First-principles data

Compound, Space group, Method, Result
HfNbB2, Amm2, r2SCAN, N(EF) including spin-orbit coupling 0.33 per eV per atom; cohesive energy with SOC 7.02 eV atom⁻¹
La3Te4Br, Pnma, r2SCAN+rVV10, average QTAIM atomic volume of La 22.9 Å³; average QTAIM atomic volume of Te 40.4 Å³; average QTAIM atomic volume of Br 28.5 Å³